{"compound": "La2O3", "space_group": "R-3c", "method": "MACE-MPA-0 (machine-learned potential)", "C44 [GPa]": 35.20, "Voigt-Reuss-Hill Poisson ratio ν_VRH": 0.331, "polycrystalline longitudinal sound velocity [km/s]": 4.960, "speed of sound (shear waves, polycrystal) [km/s]": 2.491, "Debye temperature from elastic constants [K]": 318.3, "measured": "La2O3 (P-3m1): Debye temperature = 433 K"}
{"compound": "Ag2Cu7", "space_group": "R-3, No. 148", "method": "EAM (force field)", "C44 [GPa]": 39.63, "Voigt-Reuss-Hill Poisson ratio ν_VRH": 0.362, "polycrystalline longitudinal sound velocity [km/s]": 4.682, "speed of sound (shear waves, polycrystal) [km/s]": 2.180, "Debye temperature from elastic constants [K]": 309.1}
{"compound": "Pt7Cu5", "space_group": "P4mm, No. 99", "method": "EAM (force field)", "C44 [GPa]": 86.06, "Voigt-Reuss-Hill Poisson ratio ν_VRH": 0.368}
{"compound": "MgGa2HfO6", "space_group": "R3, No. 146", "method": "MACE-MPA-0 (machine-learned potential)", "C44 [GPa]": 61.80, "Voigt-Reuss-Hill Poisson ratio ν_VRH": 0.307, "polycrystalline longitudinal sound velocity [km/s]": 6.132, "speed of sound (shear waves, polycrystal) [km/s]": 3.237, "Debye temperature from elastic constants [K]": 486.8}
{"compound": "In2TeSe", "space_group": "P-6m2, No. 187", "method": "SevenNet-0+D3(BJ) (machine-learned potential)", "C44 [GPa]": 4.83, "Voigt-Reuss-Hill Poisson ratio ν_VRH": 0.352}
{"compound": "Ca3Ag3As2P", "space_group": "P-62m, No. 189", "method": "MACE-MPA-0+D3(BJ) (machine-learned potential)", "C44 [GPa]": 45.15, "maximum phonon frequency at Γ (simulation cell) [cm-1]": 233.1, "E_mix (ref. CaAgAs and CaAgP, both P-62m) [meV/atom]": 4.976, "Voigt-Reuss-Hill Poisson ratio ν_VRH": 0.263, "polycrystalline longitudinal sound velocity [km/s]": 4.815, "speed of sound (shear waves, polycrystal) [km/s]": 2.731}
{"compound": "LaNi2Ga", "space_group": "P63/mmc, No. 194", "method": "PET-OMat-S (machine-learned potential)", "C44 [GPa]": 19.31, "Voigt-Reuss-Hill Poisson ratio ν_VRH": 0.333, "polycrystalline longitudinal sound velocity [km/s]": 4.061, "speed of sound (shear waves, polycrystal) [km/s]": 2.031, "Debye temperature from elastic constants [K]": 257.2}
{"compound": "V2AlN", "space_group": "P63/mmc, No. 194", "method": "PET-OMat-S (machine-learned potential)", "C44 [GPa]": 119.8, "Voigt-Reuss-Hill Poisson ratio ν_VRH": 0.228, "polycrystalline longitudinal sound velocity [km/s]": 7.816, "speed of sound (shear waves, polycrystal) [km/s]": 4.640, "Debye temperature from elastic constants [K]": 671.8}
{"compound": "HfPd5Al", "space_group": "P4/mmm, No. 123", "method": "PET-MAD-S 1.6 (machine-learned potential)", "C44 [GPa]": 71.68, "Voigt-Reuss-Hill Poisson ratio ν_VRH": 0.309}
{"compound": "Li2CdSiSe4", "space_group": "I-42m, No. 121", "method": "PET-OMAD-S (machine-learned potential)", "C44 [GPa]": 15.60, "Voigt-Reuss-Hill Poisson ratio ν_VRH": 0.321, "polycrystalline longitudinal sound velocity [km/s]": 3.689, "speed of sound (shear waves, polycrystal) [km/s]": 1.895, "Debye temperature from elastic constants [K]": 220.9}
{"compound": "LaScHfPt2", "space_group": "F222, No. 22", "method": "PET-OMat-S (machine-learned potential)", "C44 [GPa]": 15.73, "Voigt-Reuss-Hill Poisson ratio ν_VRH": 0.395, "polycrystalline longitudinal sound velocity [km/s]": 3.540, "speed of sound (shear waves, polycrystal) [km/s]": 1.476, "Debye temperature from elastic constants [K]": 174.2}
{"compound": "Ti4CoAg", "space_group": "P4/mmm, No. 123", "method": "EAM (force field)", "C44 [GPa]": 62.59, "Voigt-Reuss-Hill Poisson ratio ν_VRH": 0.353, "polycrystalline longitudinal sound velocity [km/s]": 5.088, "speed of sound (shear waves, polycrystal) [km/s]": 2.424, "Debye temperature from elastic constants [K]": 317.9}